CuInLa2Se5 in Pnma, no. 62 by DD-RSH-CAM with spin-orbit coupling -> computed excess of the least direct gap over the band gap by DD-RSH-CAM 0.00 eV
HgCdS2 in P3m1 by DD-RSH-CAM with spin-orbit coupling -> computed excess of the least direct gap over the band gap by DD-RSH-CAM 0.00 eV
B1 calcium polonide by DD-RSH-CAM with spin-orbit coupling -> computed excess of the least direct gap over the band gap by DD-RSH-CAM 0.30 eV
MgHgSi2As4 in I-4 by DD-RSH-CAM with spin-orbit coupling -> computed excess of the least direct gap over the band gap by DD-RSH-CAM 0.00 eV
As2Cs2Si in Ibam, no. 72 by DD-RSH-CAM with spin-orbit coupling -> computed excess of the least direct gap over the band gap by DD-RSH-CAM 0.39 eV
tricalcium aluminate in P1, no. 1 by DD-RSH-CAM -> computed excess of the least direct gap over the band gap by DD-RSH-CAM 0.34 eV
B4 magnesium selenide by DD-RSH-CAM with spin-orbit coupling -> computed excess of the least direct gap over the band gap by DD-RSH-CAM 0.00 eV
HfGeO4 in I41/a by DD-RSH-CAM with spin-orbit coupling -> computed excess of the least direct gap over the band gap by DD-RSH-CAM 0.05 eV
gallium germanium telluride in R-3m, no. 166 by DD-RSH-CAM with spin-orbit coupling -> computed excess of the least direct gap over the band gap by DD-RSH-CAM 0.07 eV
cubic SrSnO3 in Pm-3m by DD-RSH-CAM with spin-orbit coupling -> computed excess of the least direct gap over the band gap by DD-RSH-CAM 0.76 eV
strontium yttrium oxide in Pnma, no. 62 by DD-RSH-CAM with spin-orbit coupling -> computed excess of the least direct gap over the band gap by DD-RSH-CAM 0.00 eV
Zn2AlO2N in Cmc21 by DD-RSH-CAM with spin-orbit coupling -> computed excess of the least direct gap over the band gap by DD-RSH-CAM 0.00 eV
As2Rb2Si in Ibam, no. 72 by DD-RSH-CAM with spin-orbit coupling -> computed excess of the least direct gap over the band gap by DD-RSH-CAM 0.42 eV
InLa3Te6 in P21/m, no. 11 by DD-RSH-CAM with spin-orbit coupling -> computed excess of the least direct gap over the band gap by DD-RSH-CAM 0.00 eV
Ga4GeSb2Te in I-4 by DD-RSH-CAM with spin-orbit coupling -> computed excess of the least direct gap over the band gap by DD-RSH-CAM 0.00 eV
ordered Hg0.25Cd0.75Te in P-43m, no. 215 by DD-RSH-CAM with spin-orbit coupling -> computed excess of the least direct gap over the band gap by DD-RSH-CAM 0.00 eV
AsInTeZn in I212121, no. 24 by DD-RSH-CAM with spin-orbit coupling -> computed excess of the least direct gap over the band gap by DD-RSH-CAM 0.00 eV
zinc hexafluorostannate in R-3, no. 148 by DD-RSH-CAM with spin-orbit coupling -> computed excess of the least direct gap over the band gap by DD-RSH-CAM 0.00 eV
Lu2O7Zr2 in C2/m, no. 12 by DD-RSH-CAM with spin-orbit coupling -> computed excess of the least direct gap over the band gap by DD-RSH-CAM 0.07 eV
Lu6O12U in R-3, no. 148 by DD-RSH-CAM with spin-orbit coupling -> computed excess of the least direct gap over the band gap by DD-RSH-CAM 0.04 eV
Mg3SSe2 in Cc, no. 9 by DD-RSH-CAM with spin-orbit coupling -> computed excess of the least direct gap over the band gap by DD-RSH-CAM 0.00 eV
Se4SnZn2 in I-4, no. 82 by DD-RSH-CAM with spin-orbit coupling -> computed excess of the least direct gap over the band gap by DD-RSH-CAM 0.00 eV
In7GeIrO8 in F-43m by DD-RSH-CAM with spin-orbit coupling -> computed excess of the least direct gap over the band gap by DD-RSH-CAM 0.07 eV
Cu2GeS2Se in Cc, no. 9 by DD-RSH-CAM with spin-orbit coupling -> computed excess of the least direct gap over the band gap by DD-RSH-CAM 0.00 eV
YAM (YAM) by DD-RSH-CAM with spin-orbit coupling -> computed excess of the least direct gap over the band gap by DD-RSH-CAM 0.07 eV
thortveitite (scandium disilicate) in C2/m, no. 12 by DD-RSH-CAM -> computed excess of the least direct gap over the band gap by DD-RSH-CAM 0.11 eV
F7YZr in P21, no. 4 by DD-RSH-CAM with spin-orbit coupling -> computed excess of the least direct gap over the band gap by DD-RSH-CAM 0.02 eV
Ca4Al2Si2O11 in Cc by DD-RSH-CAM -> computed excess of the least direct gap over the band gap by DD-RSH-CAM 0.01 eV
CaO6SiTe in P312, no. 149 by DD-RSH-CAM with spin-orbit coupling -> computed excess of the least direct gap over the band gap by DD-RSH-CAM 0.18 eV
AsSe2 in C2, no. 5 by DD-RSH-CAM with spin-orbit coupling -> computed excess of the least direct gap over the band gap by DD-RSH-CAM 0.22 eV
Rb2S5 in P212121 by DD-RSH-CAM with spin-orbit coupling -> computed excess of the least direct gap over the band gap by DD-RSH-CAM 0.07 eV
YMoN2 in P-1 by DD-RSH-CAM with spin-orbit coupling -> computed excess of the least direct gap over the band gap by DD-RSH-CAM 0.27 eV